Computed values

PBE+D3(BJ) gives SbScSe2Te (space group R3m) a lowest optical-branch frequency at the BZ center (negative for an imaginary mode) of 51.83 cm-1. MACE-MPA-0 (machine-learned potential) gives Li3SeS2 (space group P4/mmm) a lowest optical-branch frequency at the BZ center (negative for an imaginary mode) of -37.78 cm-1. MACE-MPA-0 (machine-learned potential) gives Fe2Pt3Ni3 (space group C2/m) a lowest optical-branch frequency at the BZ center (negative for an imaginary mode) of 58.58 cm-1. DFT-r2SCAN gives half-Heusler ZrCoSb a lowest optical-branch frequency at the BZ center (negative for an imaginary mode) of 205.7 cm-1. DFT-PBE gives Ba2SnPbO6 (space group Fm-3m) (+2% equibiaxial strain in (001), other strain components zero) a lowest optical-branch frequency at the BZ center (negative for an imaginary mode) of -139.2 cm-1. PBE+D3(BJ) gives ordered WSe1.75Te0.25 (space group P3m1) (-3.6% equibiaxial strain in (0001), other strain components zero) a lowest optical-branch frequency at the BZ center (negative for an imaginary mode) of 21.36 cm-1. EAM (force field) predicts that TiTa (space group Cmmm) (+3% equibiaxial strain in (001), other strain components zero) has a lowest optical-branch frequency at the BZ center (negative for an imaginary mode) of 79.50 cm-1. SevenNet-0+D3(BJ) (machine-learned potential) predicts that Mg2Cd2Zn3Te7 (space group R3m) has a lowest optical-branch frequency at the BZ center (negative for an imaginary mode) of 16.23 cm-1. DFT-PBEsol predicts that delafossite ScAgO2 (space group R-3m) has a lowest optical-branch frequency at the BZ center (negative for an imaginary mode) of 95.87 cm-1, a one-third of the trace of the high-frequency dielectric tensor of 6.084, a directionally averaged long-wavelength refractive index of 2.466 and an extraordinary minus ordinary refractive index of -0.129. DFT-PBEsol gives Pt3Au (space group Pm-3m) a lowest optical-branch frequency at the BZ center (negative for an imaginary mode) of 116.3 cm-1. DFT-PBEsol predicts that ordered Sn0.25Si0.75 (space group P3m1) has a lowest optical-branch frequency at the BZ center (negative for an imaginary mode) of 63.70 cm-1. rigid-ion Morse (force field) predicts that Al2O3 (space group R3m) (+1.2% uniaxial deformation along [0001]) has a lowest optical-branch frequency at the BZ center (negative for an imaginary mode) of 164.7 cm-1. MACE-MPA-0 (machine-learned potential) gives ordered Hf0.25Zr0.75O2 (space group Immm) a lowest optical-branch frequency at the BZ center (negative for an imaginary mode) of 65.69 cm-1. rev-vdW-DF2 predicts that a two-dimensional crystal of WSeTe (in-plane εxx = εyy = +2.4%) has a lowest optical-branch frequency at the BZ center (negative for an imaginary mode) of 133.7 cm-1. DFT-r2SCAN gives Pb2ZrTiO6 (space group Amm2) a lowest optical-branch frequency at the BZ center (negative for an imaginary mode) of -33.31 cm-1. DFT-r2SCAN predicts that HfGeO4 (space group P-421m) has a lowest optical-branch frequency at the BZ center (negative for an imaginary mode) of 93.99 cm-1. MACE-MPA-0+D3(BJ) (machine-learned potential) gives ZnTeO4 (space group F-43m) a lowest optical-branch frequency at the BZ center (negative for an imaginary mode) of -99.17 cm-1. PET-OMat-S (machine-learned potential) gives delta-WN (space group P-6m2) a lowest optical-branch frequency at the BZ center (negative for an imaginary mode) of 324.6 cm-1. PET-OMat-S+D3(BJ) (machine-learned potential) gives ordered GaAs0.75P0.25 (space group P-43m) (using the In4As3P cell parameters) a lowest optical-branch frequency at the BZ center (negative for an imaginary mode) of 80.94 cm-1. GFN1-xTB (tight binding) gives ordered AlP0.5As0.25Sb0.25 (space group Pmm2) (under uniaxial strain of +2% in the [010] direction, other dimensions fixed) a lowest optical-branch frequency at the BZ center (negative for an imaginary mode) of 44.38 cm-1. PET-OMAD-S (machine-learned potential) gives PTaO4 (space group Cmmm) (under uniaxial strain of +3% in the [010] direction, other dimensions fixed) a lowest optical-branch frequency at the BZ center (negative for an imaginary mode) of 166.0 cm-1. DFT (LDA) predicts that InLiO (space group P4/mmm) (+1.5% biaxial strain parallel to (001)) has a lowest optical-branch frequency at the BZ center (negative for an imaginary mode) of 70.53 cm-1. DFT-PBEsol gives SrCl2 (space group Pnnm) (using the CaCl2 cell parameters) a lowest optical-branch frequency at the BZ center (negative for an imaginary mode) of -34.06 cm-1, a one-third of the trace of the high-frequency dielectric tensor of 2.976 and a directionally averaged long-wavelength refractive index of 1.725. Measurements on unstrained SrCl2 (Fm-3m) find a refractive index of 1.65 (at 589 nm). Measurements on unstrained SrCl2 (fluorite, Fm-3m) find an electronic permittivity of 2.72. PW91 predicts that hexagonal GaP has a lowest optical-branch frequency at the BZ center (negative for an imaginary mode) of 75.64 cm-1. MACE-MPA-0 (machine-learned potential) predicts that KLaZr2O6 (space group Amm2) has a lowest optical-branch frequency at the BZ center (negative for an imaginary mode) of -35.38 cm-1. MACE-MPA-0 (machine-learned potential) predicts that ordered GeS0.5Se0.5 (space group R-3m) has a lowest optical-branch frequency at the BZ center (negative for an imaginary mode) of -58.82 cm-1. PBE+D3(BJ) predicts that InGa3Se4 (space group P3m1) has a lowest optical-branch frequency at the BZ center (negative for an imaginary mode) of 18.19 cm-1. SevenNet-0 (machine-learned potential) predicts that Ca2CeWS6 (space group P4/mmm) has a lowest optical-branch frequency at the BZ center (negative for an imaginary mode) of -133.6 cm-1. DFT-PBEsol gives WMo2 (space group P-3m1) (-2.4% uniaxial deformation along [0001]) a lowest optical-branch frequency at the BZ center (negative for an imaginary mode) of 172.1 cm-1. DFT-PBE gives TiGeO4 (space group Pnc2) (using the SnGeO4 cell parameters) a lowest optical-branch frequency at the BZ center (negative for an imaginary mode) of 95.44 cm-1, a one-third of the trace of the high-frequency dielectric tensor of 6.422 and a directionally averaged long-wavelength refractive index of 2.534. PBE+D3(BJ) predicts that CdI2-type HfSe2 (-1% uniaxial deformation along [11-20]) has a lowest optical-branch frequency at the BZ center (negative for an imaginary mode) of 98.59 cm-1. PET-OMAD-S (machine-learned potential) predicts that NaGaBiI (space group P63mc) has a lowest optical-branch frequency at the BZ center (negative for an imaginary mode) of -52.04 cm-1.